At the rev-vdW-DF2 with HSE06 band edges level, B on Ti's site in cubic SrTiO3 [Pm-3m] (with the pure elements as reservoirs) (remark: not checked against measurements) shows a ΔH_f (E_F = E_VBM + E_g/2) of 4.72 eV and a most stable charge state with the Fermi level at midgap of -1 e. According to LAK on r2SCAN geometries, an H atom (neighbours Zn at 1.80 Å (which has 4 O); nearest O at 2.31 and 2.42 Å) with the most spin in its sphere at interstitial H (charge 0; as H on metal; nearest metals Zn at 1.8 Å, Ga at 2.5 Å, Ga at 2.6 Å, Ga at 2.8 Å and Zn at 2.9 Å) in a-InGaZnO4 (remark: a learned potential made the glass; the structure isn't a minimum in HSE06; this form is never the stable one in HSE06) has an isotropic hyperfine coupling a_iso(¹H) of 1071 MHz, a principal hyperfine parameter A_ii of ¹H (smallest in magnitude) of 1069 MHz, a principal value of A(¹H) with the second-largest magnitude of 1071 MHz and a ¹H HFCC (largest-magnitude principal component) of 1074 MHz. According to RPBE//rev-vdW-DF2, the reaction Ru(Me-amd)2(CO)2* → Ru(CH3NC(CH2)NCH3)(Me-amd)(CO)2* + H* on Ru(10-11) (Me-amd: N,N'-dimethylacetamidinate) (remark: this method puts whole depositions too far uphill) has a ΔE_r (each adsorbed species calculated separately) of -0.10 eV. According to HSE06 on r2SCAN geometries, an In atom (bonded to 5 O; to 6 O without the defect; 2.39 Å from the defect) at an O vacancy (charge 0; the missing O was bonded to 2 In, 1 Ga and 1 Zn; nearest metals Zn at 1.4 Å, In at 2.3 Å, In at 2.4 Å, Ga at 2.4 Å and Zn at 3.5 Å) in amorphous In-Ga-Zn oxide (In:Ga:Zn = 2:1:1) (remark: such values missed their lab check, which had only other elements; a learned potential made the glass; it may ionize in a larger cell) has a QCC C_Q for In-115 of 160 MHz. According to r²SCAN, Au on Si's site in beta-Si3N4 [P63/m] (net spin 2 μB at charge +1 and 1 μB at charge 0) (remark: the spin is unsure; such barriers missed their lab check, and real ones can be far lower) has a classical hole-capture energy barrier from the crossing of the configuration-coordinate curves, initial charge 0 of 0.09 eV. At the PBE0-D3(BJ)/SMD//B3LYP-D4 with no outer waters level, the aqueous equilibrium [Pb(H2O)6]²⁺ + C2H4O7P2⁴⁻ ⇌ [Pb(C2H4O7P2)(H2O)]²⁻ + 5 H2O (ligand, in any protonation state: 1-hydroxyethane-1,1-diphosphonate) (remark: the same calculation in ωB97M-V/SMD missed its lab check; the method's mean absolute error on like measurements is 8.8 log units) shows a log10 of the stability constant at 25 °C of 34.8. At the PBEsol on rescaled r2SCAN geometries level, a freestanding 1.75 nm (0001) film of molybdenum phosphide (MoP) [P-6m2] (thickness 11 atomic layers, two Mo-terminated surfaces, T = 300 K, I ∥ [11-20]) (remark: not checked against measurements) shows a G_ball/W (ΔE_F = -0.2 eV) of 15.3 G₀/nm, a G_ball/W (ΔE_F = -0.1 eV) of 14.2 G₀/nm, a G_ball/W (ΔE_F = +0.1 eV) of 12.8 G₀/nm and a G_ball/W (ΔE_F = +0.2 eV) of 13.1 G₀/nm. At the RPBE//rev-vdW-DF2 level, the reaction MoH2Cp2* → MoH2(Cp)* + (Cp)* on Si-terminated tetragonal MoSi2(112) (remark: DFT didn't follow the whole path) shows a barrier height from the adsorbed reactant to the transition state of 1.19 eV and an apparent activation energy relative to the gas-phase reactant of 1.09 eV.